First-principles data

bare rutile GeO2(110), ordered monolayer of the sulfonic acid C6H6O3S (R-SO3H → RSO3* + H*, R = phenyl, H* on a surface anion) by r²SCAN+rVV10 on rev-vdW-DF2 geometries (remark: not checked against measurements; sensitive to the slab's thickness; a small difference, which magnifies errors) => reaction energy per added molecule (on going from 2.80 to 3.74 per nm², negative if favourable) -1.7 eV
clean Cu(111) single-crystal surface, ordered monolayer of the phosphonic acid C4H11O3P (R-PO(OH)2 → RPO3* + H2, R = butyl) by r²SCAN+rVV10 on rev-vdW-DF2 geometries (remark: not checked against measurements; a small difference, which magnifies errors; at one density or more, the molecules pull a cation off the surface, and may etch it) => reaction energy per added molecule (on going from 4.55 to 5.21 per nm², negative if favourable) -0.1 eV
bare (001) surface of the monoclinic polymorph of HfO2, ordered monolayer of the phosphonic acid C6H2F5O3P (R-PO(OH)2 → RPO3H* + H*, R = pentafluorophenyl, H* on a surface anion) by BEEF-vdW on rev-vdW-DF2 geometries (remark: not checked against measurements; the surface may rebuild to a lower form; a small difference, which magnifies errors; at one density or more, protons moved, so the layer isn't quite the equation's product; at one density or more, includes a rearrangement of the surface; at one density or more, the reference surface relaxed to a lower form) => reaction energy per added molecule (on going from 1.90 to 2.53 per nm², negative if favourable) -2.0 eV
clean GaN(10-10), ordered monolayer of the thiol C10H5F17S (R-SH → RS* + H*, R = 1H,1H,2H,2H-perfluorodecyl, H* on a surface anion) by rev-vdW-DF2 (remark: not checked against measurements; a small difference, which magnifies errors) => reaction energy per added molecule (on going from 2.03 to 2.43 per nm², negative if favourable) -3.3 eV, reaction energy per added molecule (on going from 2.43 to 3.04 per nm², negative if favourable) -3.4 eV
bare Ni(111), ordered monolayer of the thiol C12H23F3S (R-SH → RS* + ½ H2, R = 12,12,12-trifluorododecyl) by optB88-vdW on rev-vdW-DF2 geometries (remark: not checked against measurements; a small difference, which magnifies errors) => reaction energy per added molecule (on going from 3.21 to 3.85 per nm², negative if favourable) -2.7 eV, reaction energy per added molecule (on going from 3.85 to 4.81 per nm², negative if favourable) -3.1 eV
bare WC(0001), ending in W, ordered monolayer of the thiol C12H26S (R-SH → RS* + ½ H2, R = dodecyl) by BEEF-vdW on rev-vdW-DF2 geometries (remark: not checked against measurements; a small difference, which magnifies errors) => reaction energy per added molecule (on going from 3.90 to 4.55 per nm², negative if favourable) -1.9 eV, reaction energy per added molecule (on going from 4.55 to 5.47 per nm², negative if favourable) -0.1 eV
bare (001) surface of the monoclinic polymorph of ZrO2, ordered monolayer of the alcohol C10H5F17O (R-OH → RO* + H*, R = 1H,1H,2H,2H-perfluorodecyl, H* on a surface anion) by r²SCAN+rVV10 on rev-vdW-DF2 geometries (remark: not checked against measurements; the surface may rebuild to a lower form; a small difference, which magnifies errors) => reaction energy per added molecule (on going from 2.48 to 3.73 per nm², negative if favourable) -2.5 eV
clean Ag(111) single-crystal surface, ordered monolayer of the phosphonic acid C12H24F3O3P (R-PO(OH)2 → RPO3H* + ½ H2, R = 12,12,12-trifluorododecyl) by BEEF-vdW on rev-vdW-DF2 geometries (remark: not checked against measurements; a small difference, which magnifies errors) => reaction energy per added molecule (on going from 3.47 to 3.97 per nm², negative if favourable) -1.4 eV, reaction energy per added molecule (on going from 3.97 to 4.63 per nm², negative if favourable) 0.2 eV
clean Pd(111) single-crystal surface, ordered monolayer of the amine C12H27N (R-NH2 → RNH2*, R = dodecyl) by r²SCAN+rVV10 on rev-vdW-DF2 geometries (remark: not checked against measurements; r2SCAN+rVV10's magnetism here may be an artefact; a small difference, which magnifies errors) => reaction energy per added molecule (on going from 3.81 to 4.36 per nm², negative if favourable) -1.1 eV, reaction energy per added molecule (on going from 4.36 to 5.09 per nm², negative if favourable) -1.0 eV
bare CoSi2(111), ending in a Si-Co-Si trilayer, ordered monolayer of the phosphonic acid C18H39O3P (R-PO(OH)2 → RPO3H* + ½ H2, R = octadecyl) by rev-vdW-DF2 (remark: not checked against measurements; a small difference, which magnifies errors; at one density or more, a proton has passed between the heads, so the equation gives their average form; at one density or more, includes a rearrangement of the surface) => reaction energy per added molecule (on going from 3.28 to 4.10 per nm², negative if favourable) -4.1 eV
bare W(110), ordered monolayer of the phosphonic acid C11H26NO3P (R-PO(OH)2 → RPO3H* + ½ H2, R = 11-aminoundecyl) by BEEF-vdW on rev-vdW-DF2 geometries (remark: not checked against measurements; a small difference, which magnifies errors) => reaction energy per added molecule (on going from 3.54 to 4.04 per nm², negative if favourable) -3.2 eV, reaction energy per added molecule (on going from 4.04 to 4.72 per nm², negative if favourable) -3.8 eV
clean Ir(111) single-crystal surface, ordered monolayer of the amine C12H27N (R-NH2 → RNH2*, R = dodecyl) by BEEF-vdW on rev-vdW-DF2 geometries (remark: not checked against measurements; a thicker slab probably binds a little more strongly; a small difference, which magnifies errors) => reaction energy per added molecule (on going from 3.93 to 4.49 per nm², negative if favourable) -1.0 eV, reaction energy per added molecule (on going from 4.49 to 5.24 per nm², negative if favourable) -1.6 eV
bare AlN(10-10), ordered monolayer of the phosphonic acid C6H7O3P (R-PO(OH)2 → RPO3H* + H*, R = phenyl, H* on a surface anion) by rev-vdW-DF2 (remark: not checked against measurements; a small difference, which magnifies errors; at one density or more, protons moved, so the layer isn't quite the equation's product) => reaction energy per added molecule (on going from 2.59 to 3.24 per nm², negative if favourable) -7.4 eV
rutile SnO2, clean (110) surface, ordered monolayer of the phosphonic acid C12H11O3P (R-PO(OH)2 → RPO3H* + H*, R = biphenyl-4-yl, H* on a surface anion) by rev-vdW-DF2 (remark: not checked against measurements; sensitive to the slab's thickness; a small difference, which magnifies errors; at one density or more, not every molecule is bonded to the surface; at one density or more, protons moved, so the layer isn't quite the equation's product; at one density or more, a proton has passed between the heads, so the equation gives their average form) => reaction energy per added molecule (on going from 3.11 to 4.66 per nm², negative if favourable) -1.7 eV
clean Nb(110) single-crystal surface, ordered monolayer of the phosphonic acid C18H39O3P (R-PO(OH)2 → RPO3H* + ½ H2, R = octadecyl) by rev-vdW-DF2 (remark: not checked against measurements; a small difference, which magnifies errors) => reaction energy per added molecule (on going from 3.72 to 4.34 per nm², negative if favourable) -3.8 eV, reaction energy per added molecule (on going from 4.34 to 5.21 per nm², negative if favourable) -4.5 eV
OH-terminated 4H-SiC(0001), one OH per outermost Si atom, ordered monolayer of the silanetriol C11H24O3Si (O-H* + R-Si(OH)3 → O-Si(OH)2R* + H2O, R = undec-10-enyl) by BEEF-vdW on rev-vdW-DF2 geometries (remark: not checked against measurements; on the hexagonally stacked one of this polytype's two terraces; the silanes aren't cross-linked; a small difference, which magnifies errors) => reaction energy per added molecule (on going from 3.49 to 4.07 per nm², negative if favourable) 0.1 eV, reaction energy per added molecule (on going from 4.07 to 4.88 per nm², negative if favourable) 3.5 eV